First-principles data

- GaAlSb2 (space group R3m), (11-20) surface, 6.6 Å film: DFT-PBE ionisation energy 4.75 eV
- In$_2$CdSe$_4$ (space group I$\bar{4}$2m, no. 121), (101) facet, 5.3 Å thin film: revTPSS ionisation energy 5.95 eV
- Sn$_5$CdO$_6$ (space group Pmm2, no. 25), 2D sheet, layer count 2: DFT (LDA) (remark: doubtful) ionisation energy 3.93 eV
- Zn2SSe (space group R3m), (11-20) surface, 3.9 Å film: HSEsol ionisation energy 6.63 eV
- IrSbTe (space group Pca21), (100) surface, 16.0 Å film: DFT (r2SCAN) ionisation energy 4.96 eV
- Al2CO (space group P-6m2), (11-20) surface, 8.6 Å film: r2SCAN+rVV10 ionisation energy 5.30 eV
- HfS$_3$ (space group P2$_1$/m, no. 11), 2D sheet, number of layers: 1: HSE06@PBE ionisation energy 6.47 eV
- ferroelectric TaLiO$_3$ (space group R3c, no. 161), (11$\bar{2}$0) facet, 10.3 Å thin film: HSE06@PBE ionisation energy 8.01 eV
- ordered Si$_{0.5}$Ge$_{0.25}$Sn$_{0.25}$ (space group R3m, no. 160), (11$\bar{2}$0) facet, H-passivated thin film, t = 6.1 Å: hybrid DFT (HSE06) ionisation energy 5.13 eV
- ordered GaP$_{0.5}$Sb$_{0.5}$ (space group P3m1, no. 156), (11$\bar{2}$0) facet, 6.2 Å thin film: DFT-PBE ionisation energy 5.01 eV
- Cd$_3$S$_2$Se (space group Imm2, no. 44), (010) facet, 12.6 Å thin film: DFT (r2SCAN) ionisation energy 6.04 eV
- BaPbSn2F8, sheet: DFT-PBE ionisation energy 6.02 eV